compound  symmetry  case  functional  result  measured
Mn3Co2Pt5  P2/m, No. 10  -  SevenNet-l3i5 (machine-learned potential)  minimum optical phonon frequency ω_min at the Γ point (imaginary modes negative) 38.29 cm^-1  -
ZrVSe4  Pc, No. 7  biaxial ε_∥ = -2.4%, (001) plane  hybrid DFT (HSE06)  magnetic moment 0.2 Bohr magnetons per atom  -
TaMo5N6  C2/m  +2.4% uniaxial strain along [010]  PET-MAD-S 1.6 (machine-learned potential)  energy relative to the unstrained structure 5.054 meV atom⁻¹; uniaxial stress (tension positive) 6.705 GPa  -
PbF2  Fm-3m  +1.2% biaxial strain in the (001) plane  HSE06@PBE  computed lowest direct bandgap 5.864 eV  unstrained PbF2 (CaF2 type, Fm-3m): band gap = 5.0 eV (approximate)